DFT results

Within harmonic transition-state theory on r2SCAN+rVV10//rev-vdW-DF2, the dissociation of adsorbed OOH into adsorbed OH and O on Ru(0001) (remark: the same calculation in rev-vdW-DF2 missed its lab check on barriers; the path may not begin at the reactant's pose; no saddle was found on the path) is found to have a log10 of the reverse rate constant in s⁻¹ at 300 °C, per site at unit coverages of -21.6.
Within HSE06 + one-dimensional multiphonon theory, the point defect Cu$_{\mathrm{Hf}}$ in monoclinic hafnium oxide [P2$_1$/c, No. 14] (net spin 1 μB at charge 0 and 2 μB at charge -1, in a metastable form at charge 0) (remark: the same atoms are lower as another defect; may be a broken-symmetry spin state; the spin is unsure; the host also self-traps holes; from an extrapolated curve; other routes probably dominate; such values missed their lab check badly, and real capture can be far faster) is found to have a σ$_p$(T = 300 K) for direct multiphonon capture of a hole at a defect of charge -1 of 9.8e-16 cm², a σ$_p$(T = 150 K) for direct multiphonon capture of a hole at a defect of charge -1 of 1.8e-15 cm², a σ$_p$(T = 450 K) for direct multiphonon capture of a hole at a defect of charge -1 of 6.7e-16 cm², a direct multiphonon hole capture coefficient at room temperature for the defect in charge state -1 of 6.5e-09 cm³/s and a local Arrhenius activation energy of the cross-section for capturing a hole at charge -1, near 300 K of -0.02 eV.
Within r2SCAN ΔSCF on r2SCAN+rVV10 geometries, an F atom (in F4W; bonded to W; F-W 1.87 Å) of reacted WF6 (split into F4W (on Al and N) and 2 × F (on Al)) on bare (10$\bar{1}$0) face of AlN (coverage 1.08 per nm²) (remark: not checked against measurements; other products may be lower) is found to have a F 1s XPS chemical shift referenced to the F atom bonded to W in the free WF$_6$ molecule of -4.42 eV, an initial-state contribution to the F 1s core-level shift relative to F bonded to W in gas-phase WF$_6$ of -2.94 eV and a F 1s core-level shift minus its initial-state part, relative to F bonded to W in gas-phase WF$_6$ of -1.48 eV.
ZnO (P63mc) with Ge on 2.08% of the Zn sites (8.8×10²⁰ cm⁻³) (periodic array of neutral dopants, at the undoped r2SCAN lattice, no spin-orbit coupling) was studied in HSE06 on r2SCAN geometries (remark: not checked against measurements), where its doped-to-undoped band velocity ratio at the Fermi surface, corrected for supercell band folding equals 1.03, its unfolded spectral weight at the Fermi level equals 92 %, its Ge contribution to the band at the Fermi level equals 2.5 % and its Fermi-surface band character from the original atom on the dopant site, before substitution equals 0.9 %.
A Zn atom (neighbours O at 1.93, 1.95, 1.98 and 2.16 Å; H at 1.85 Å; nearest metal Zn at 2.77 Å; 1.85 Å from the defect) at interstitial H (charge 0; as H on metal; nearest metals Zn at 1.9 Å, Zn at 1.9 Å, Zn at 2.8 Å, Ga at 2.9 Å and Ga at 3.4 Å) in amorphous Ga-Zn-O with Ga:Zn = 1:2 was studied in HSE06 on r2SCAN geometries (remark: a learned potential made the glass; the structure isn't a minimum in HSE06; this form is never the stable one in HSE06), where its s-channel spin population in the atom's projector augmented-wave sphere equals -0.011 electrons, its l = 1 projected spin population in the atom's PAW augmentation sphere equals 0.006 electrons and its d-projected spin population within the atomic PAW sphere equals 0.048 electrons.
HNEtMe adsorbed on amorphous SiO2 with 4.1 OH per nm² (coverage 0.69 per nm², reacted: C3H10N (with H from the surface, unbound)) was studied in RPBE-D3//r2SCAN+rVV10 (remark: the same calculation in r2SCAN+rVV10 missed its lab check; one small patch, and a learned potential made the glass; the surface is metastable, as it has a lower form; other products may be lower), where its reactive chemisorption energy, gas-phase reference (negative = exothermic) equals -1.16 eV.
Within r2SCAN-D4//ωB97X-D3(BJ), the gas-phase dissociative electron attachment e⁻ + SiMe2(NMe2) → SiMe2 + NMe2⁻ (remark: not checked against measurements) is found to have a 0 K thermochemical threshold energy of 2.58 eV.
Within transition-state theory on optB88-vdW//r2SCAN+rVV10, the reaction O-H* + MoCl5 → O-MoCl4* + HCl at a full inhibitor layer of HCOOH (bound by HCOOH + OH* → CHO2* + H2O; 4.5 per nm²), less one molecule per cell, on amorphous Al2O3 with 7.2 OH per nm² (1.11 nm² cell, gas at 10 Pa) (remark: not checked against measurements; one patch of a glass that a learned potential made; the slab has a lower form; with estimated vibrations) is found to have a log10 of the net rate per site in s⁻¹ at 250 °C, for this reaction in the absence of competing ones of -6.6, a log10 of the net rate per site in s⁻¹ at 400 °C, for this reaction in the absence of competing ones of -3.9 and a log10 of the net rate per site in s⁻¹ at 550 °C, for this reaction in the absence of competing ones of -3.2.
Within PBEsol on r2SCAN geometries, an extra Ru atom in hydrogenated amorphous silicon carbonitride (SiCN:H) with 21% H (charge 0, mean over cells' lowest sites) (remark: not checked against measurements; the glass is a bond-switching model; the guest binds to a flaw of the glass in some cells; the glass settled further in some cells; this method may prefer other sites) is found to have an insertion energy relative to bulk Ru of 0.39 eV and an E$_{sol}$ (ref. free Ru atom) of -7.37 eV.
Within detailed balance with unit sticking on optB88-vdW//rev-vdW-DF2, CH$_3$NH$_2$* on mixed Ru/Si-terminated RuSi(110) (CsCl structure) (remark: the same calculation in rev-vdW-DF2 missed its lab check on binding energies) is found to have a log10 k$_{des}$(200 °C) in s⁻¹ of 5.4, a log10 k$_{des}$(300 °C) in s⁻¹ of 7.3 and a log10 k$_{des}$(400 °C) in s⁻¹ of 8.6.
Si-H scission by NH$_2$O⁻ (aq., Si(OSiH$_3$)$_3$-H cluster for native Si oxide) (3 further explicit waters, etchant at 1 mol/L, associative path) was studied in ωB97M-V/C-PCM//B3LYP-D4 (remark: this method missed its lab check), where its overall free-energy barrier ΔG‡ (25 °C, largest climb from the reactants or any earlier minimum) equals 56.4 kJ mol⁻¹ and its log₁₀(k$_{TST}$/s⁻¹) per bond (25 °C, [etchant] = 1 M) equals 2.9.
Within PBEsol on rescaled r2SCAN geometries, an isolated [100] nanowire with a diameter of 0.74 nm, made of platinum silicide [Pnma, No. 62] (16 atoms per repeat, as Pt8Si8, 300 K, current along the wire) (remark: not checked against measurements; partly reconstructed from the ideal cut) is found to have a ballistic conductance G$_b$ with E$_F$ shifted by -0.2 eV of 2.37 G₀, a ballistic conductance G$_b$ with E$_F$ shifted by -0.1 eV of 1.70 G₀, a ballistic conductance G$_b$ with E$_F$ shifted by +0.1 eV of 2.18 G₀ and a ballistic conductance G$_b$ with E$_F$ shifted by +0.2 eV of 2.24 G₀.
Within LAK on r2SCAN geometries, an O atom (bonded to 4 Ga; 3.70 Å from the defect) at interstitial H (charge +1; as a hydroxyl; nearest metals Ga at 2.4 Å, Ga at 2.6 Å, Ga at 2.6 Å, Ga at 3.1 Å and Ga at 3.4 Å) in glassy Ga$_2$O$_3$ (remark: such values missed their lab check; a learned potential made the glass; includes a lasting rearrangement of the glass) is found to have a ¹⁷O NMR quadrupolar coupling parameter C_Q of -0.66 MHz.
Within r2SCAN, N-doped Si (Fd-3m, 7.7×10²⁰ cm⁻³, 1.56 at.% substitutional N) (periodic array of neutral dopants, at the undoped r2SCAN lattice, site symmetry 3m, no spin-orbit coupling) (remark: not checked against measurements; another form is close in energy, and other methods may prefer it) is found to have a mag. moment/dopant of 1 μ_B, a magnetisation projected onto the N atom of 0.06 μ_B and a moment carried by the atoms neighbouring nitrogen of 0.23 μ_B.
the reaction Sc(CH3C(O)CHC(CH2)O)(acac)* → Sc(acac)* + CH3C(O)CHC(CH2)O* on Al/Sc-terminated Al3Sc(111) (acac: acetylacetonate) was studied in rev-vdW-DF2, where its d$_{TS}$(Sc-O), breaking bond equals 2.99 angstrom, its magnitude of the TS imaginary frequency with the slab atoms held fixed equals 96 cm⁻¹, its transition-state net Bader charge of the adsorbate equals -1.34 e and its ΔZPE‡ (forward) equals -0.01 eV.
Within HSE06-D3(BJ)//r2SCAN+rVV10, the etch step (*Ge)(*GeH)(*Si)SiH + H(g) → (*GeH)(*Si)SiH2 + *Ge• (H• breaking the Si-Ge back bond, from the Si side) on (100)-oriented Si$_{0.5}$Ge$_{0.5}$ with a 2×1 surface whose dimer atoms each carry one H (at a site with one Si that starts bonded to H at 1.49, Si at 2.36, Ge at 2.40 and Ge at 2.45 Å, whose 2.40 Å bond breaks, 1.22 nm² cell) (remark: its k-points omit Γ, so the gap may be too wide; one random arrangement of the alloy) is found to have a calculated energy gap E$_g$ of the thin slab with its surface states prior to the reaction of 2.07 eV, a slab valence band maximum (VBM) including surface states, relative to vacuum, before reaction of -5.26 eV, a lowest unoccupied orbital energy of the initial slab on the absolute vacuum scale of -3.19 eV and a calculated electronic gap of the thin slab model with surface-bound products, counting surface states of 1.03 eV.
the gas-phase dissociation InOF⁺ → InO⁺ (as loosely held pieces) + F was studied in ωB97M-V//ωB97X-D3(BJ) (remark: not checked against measurements), where its energy of dissociation at 0 K equals 3.11 eV.
the gas-phase reaction TeHMe → TeMe + H was studied in a collision-limit estimate on r2SCAN-D4//PBE0-D3(BJ) (remark: not checked against measurements; spin-orbit coupling is treated only roughly), where its log10 of the upper-bound first-order rate constant (s⁻¹) in the high-pressure limit at 200 °C equals -13.0, its log10 of the upper-bound first-order rate constant (s⁻¹) in the high-pressure limit at 300 °C equals -8.0 and its log10 of the upper-bound first-order rate constant (s⁻¹) in the high-pressure limit at 400 °C equals -4.4.
HfO$_2$ (Pca2₁) doped with Sn at 6.25% of the cation sublattice (stress-free, one quasi-random Hf30Sn2O64 cell, uniform polarization reversal through the tetragonal structure) was studied in LDA (remark: not checked against measurements), where its switching barrier E$_b$ equals 73.0 meV per formula unit, its reaction energy of polarization switching, E$_{final}$ − E$_{initial}$, without dopant rearrangement equals 0.5 meV per formula unit and its ferroelectric polarization P$_s$ along c, half of the total reversal 2P_s equals 55.6 μC/cm².
Within r2SCAN+rVV10, the Pt(111)/w-Al$_{0.67}$Sc$_{0.33}$N(0001)/Pt(111) capacitor in short circuit (8 cation planes thick, ordered alloy with zigzag chains of the rarer cation, fcc Pt strained to fit the film, abrupt single-domain model, with 2/3 N added for each outermost cation at its top interface, polarized away from the top interface, at the interface that the polarization points away from) (remark: not checked against measurements; an electrode reconstructed) is found to have an areal density of N-N bonds of 3.6 per nm², a shortest length of N-N bonds of 1.37 Å and a mean length of N-N bonds of 1.37 Å.
HfNCl$_2$(ads) on HfN(100) with Hf/N termination was studied in r2SCAN+rVV10//rev-vdW-DF2 (remark: the same calculation in rev-vdW-DF2 missed its lab check; the program warned about an electronic state), where its formation energy ΔE$_f$ with respect to solid hafnium and gaseous HCl, NH$_3$ and H$_2$ equals -6.00 eV.
Within harmonic transition-state theory on r2SCAN+rVV10//rev-vdW-DF2, CHNH$_2$(a) → CNH$_2$(a) + H(a) on the Si-terminated (110) face of Mo$_3$Si (remark: the same calculation in rev-vdW-DF2 missed its lab check on barriers) is found to have a log10(k$_f$/s⁻¹) at 200 °C of 3.2, a log10(k$_f$/s⁻¹) at 300 °C of 5.0, a log10(k$_f$/s⁻¹) at 400 °C of 6.3 and a log10 of the reverse rate constant in s⁻¹ at 300 °C, per site at unit coverages of 9.4.
Within r2SCAN+rVV10, the etch step (*Si)2(*SiF)SiF + ClF(g) → (*Si)(*SiF)SiF2 + *SiCl (ClF breaking the Si-Si back bond) on Si(100)-(2×1), with one F on each dimer atom (1.18 nm² cell) is found to have a zero-point vibrational energy (ZPVE) correction to the barrier height from the adsorbed state of -0.04 eV, a ZPE correction to E$_{TS}$ (referenced to the separated reactants) of -0.01 eV, a zero-point contribution to the adsorption energy of the reactant of 0.03 eV and a zero-point energy correction to the reaction energy relative to the separated reactants of 0.06 eV.
Cd substituting for Ga at the I1 intrinsic stacking fault on (0001) in gallium nitride [P6$_3$mc, No. 186] (charge -1) was studied in r2SCAN (remark: not checked against measurements), where its dopant segregation energy at the site closest to the fault plane, taken from the side of the polar fault with the lower dopant energy, negative values meaning segregation is favored equals 0.062 eV and its minimum segregation energy over sites near the planar fault, for the side of the polar fault on which the defect has the lower energy, negative if bound to the fault equals -0.001 eV.
The reaction Hf* + 4 F* + 3 CH3OH(g) → Hf vacancy + HfF(OCH3)3(g) + 3 HF(g) at a top Hf atom (originally bonded to already come out onto the surface, 6.3 Å from its site, and has 6 F) on fluorinated ($\bar{1}$11)-oriented slab of monoclinic HfO$_2$ with 18.3 × 10¹⁴ fluorine atoms per cm² (in a rebuilt form of the surface, 1.31 nm² cell) was studied in ωB97M-V//r2SCAN+rVV10 (remark: r2SCAN+rVV10 missed its lab check on which materials etch; the surface has many rebuilt forms, and lower ones may exist; the surface is metastable, as it has a lower form), where its overall reaction energy, normalised to the number of atoms removed equals 4.18 eV.
gaseous FeCp(NH2)⁺ (quartet, cation of: amido(cyclopentadienyl)iron) was studied in ωB97X-D3(BJ) (remark: a structure keeps a stray imaginary mode), where its zero point energy (ZPE) equals 2.962 eV.
Within r2SCAN+rVV10 with PBEsol's Born charges and ε∞, MgO in the rock-salt structure with Ba occupying 2 of the 16 Mg sites in the cell (one quasi-random cell, stress-free, space group Fmm2, pseudocubic axes a ≤ b ≤ c, single domain at 0 K and fixed strain) (remark: this method missed its lab check; the rock-salt cell is partly reconstructed; r2SCAN+rVV10 misses the rise in permittivity seen in real (Be,Mg)O films) is found to have an isotropic average of the static dielectric tensor of 11.6, a total (electronic + ionic) dielectric constant along a of 9.94, a b-axis static k value of 12.4 and an ε$_c$(0) of 12.4.
Within r2SCAN+rVV10, monoclinic (P21/c) HfO2 with Ti on 6.25% of the cation sites (clamped to the polar phase's (001) plane at +1% biaxial strain, in its own lowest orientation, one quasi-random Hf30Ti2O64 cell) is found to have a ⟨Z*⟩ of Ti of 5.03 e, a ⟨Z*⟩ of Hf of 5.16 e and a ⟨Z*⟩ of O of -2.57 e.
The reaction O-H* + InEt3 → O-InEt2* + C2H6 (first ligand exchange) on hydroxylated wurtzite ZnO(0001) with 5.6×10¹⁴ cm⁻² bridging OH groups (1.08 nm² cell) was studied in ωB97M-V//r2SCAN+rVV10 (remark: not checked against measurements; the polar slab has an unscreened field), where its adsorption energy before reaction (negative if bound) equals -1.84 eV, its reaction energy after desorption of the gaseous product, relative to the separated reactants equals -2.03 eV, its ΔE$_{rxn}$ from the separated reactants to the separated products, at the most favourable site found equals -2.33 eV, its reaction energy excluding product desorption (separated reactants to adsorbed products) equals -2.46 eV and its desorption energy of the gaseous product equals 0.44 eV.
The band of the Si-C stretch of CH3 bonded to Si (mixed with the wag of SiH2 bonded to C and Ge; one mode per cell) at the reacting site after the step SiH3CH3(g) → SiH2CH3* + H* (at two bonded surface atoms (bare Ge and bare Ge)) on otherwise H-covered Ge(110) (1.4 nm² cell) was studied in r2SCAN+rVV10 (remark: the product may have lower forms), where its harmonic frequency equals 706 cm⁻¹ and its harmonic wavenumber with deuterium substituted for hydrogen equals 631 cm⁻¹.
inward diffusion of N at the Al-terminated RuAl(100) surface (1.4 N atoms/nm², from its most stable site up to 2.15 Å deep to that 2.15 to 4.3 Å deep) was studied in RPBE on rescaled rev-vdW-DF2 geometries (remark: not checked against measurements), where its overall classical barrier height (ZPE excluded) equals 1.68 eV.
the step Al(CH$_3$)(ad) + H(ad) → Al(ad) + CH$_4$(ad) on the Al termination of Al$_3$Ti(110) was studied in RPBE//rev-vdW-DF2 (remark: this method puts whole depositions too far uphill), where its reaction energy for separately adsorbed reactants and products equals -0.19 eV.